First-principles data

According to r²SCAN, Nb₅N₆ (P6₃/mcm, No. 193) has a modulus of elasticity in shear of 166 GPa and a Young's modulus of 419 GPa.

According to r²SCAN, Cu2GeSe2S (Cc) has a modulus of elasticity in shear of 32 GPa and a Young's modulus of 83 GPa.

At the r²SCAN+D4 level, Sb3Se4 (C2/m) shows a modulus of elasticity in shear of 12 GPa and a Young's modulus of 33 GPa.

According to r²SCAN, InPdTh (P6̄2m, No. 189) has a modulus of elasticity in shear of 40 GPa and a Young's modulus of 106 GPa.

According to r²SCAN+rVV10, Zr₂KTe₆ (Immm, No. 71) has a modulus of elasticity in shear of 21 GPa and a Young's modulus of 54 GPa.

According to r²SCAN, SmNiZn2 (Cmcm) has a modulus of elasticity in shear of 33 GPa and a Young's modulus of 88 GPa.

At the r²SCAN+rVV10 level, Sc₅SiTe₅ (C2/m, No. 12) shows a modulus of elasticity in shear of 40 GPa and a Young's modulus of 99 GPa.

According to r²SCAN, Rh₂Sr (Fd3̄m, No. 227) has a modulus of elasticity in shear of 42 GPa and a Young's modulus of 112 GPa.